Simulation summary

Calculations on CuPt-ordered GaAlAs2 in R3m with TASK yield a calculated min. direct gap minus E<sub>g</sub> (TASK mGGA) of 0.00 eV.